DFT-r2SCAN predicts that the point defect As_Si (site 2 of 3) in lanthanum titanium iridium silicide La₂TiIr₃Si₄ in C222 (1-in-12 replacement) has a substitution energy of 0.39 eV.
DFT-PBEsol gives the point defect Ga_Cd in ordered Cd₀.₄Zn₀.₆O in Imm2 (1-in-6 replacement) a substitution energy of -1.79 eV.
PET-OMAD-S (machine-learned potential) gives the point defect Ba_Sr (9-fold site) in strontium copper oxide Sr₃Cu₂O₇ in I4/mmm (1-in-12 replacement) a substitution energy of 0.50 eV.
MACE-MPA-0 (machine-learned potential) predicts that the point defect Sr_K (8-fold site) in potassium phosphide K₂P₃ in Fddd (1-in-16 replacement) has a substitution energy of -0.58 eV.
DFT-HSE06 predicts that Zn substituting for In (3-fold site) in Ba3In5 in P63/mmc (1 in 20) has a substitution energy of 0.61 eV.
DFT-PBEsol gives the point defect Ge_Si in chalcopyrite zinc silicon arsenide (1-in-8 replacement) a substitution energy of 0.19 eV.
DFT-HSE06 gives the point defect K_Sr in Sr-Mg-Pd-Zn compound SrMgPdZn in R3m (1-in-13 replacement) a substitution energy of 1.16 eV.
PBEsol+D3(BJ) gives C substituting for N (site 3 of 3) in CaB2N3H13 in P21/c (1 in 12) (remark: doubtful: it includes the strain energy of another functional's geometry) a substitution energy of 3.59 eV.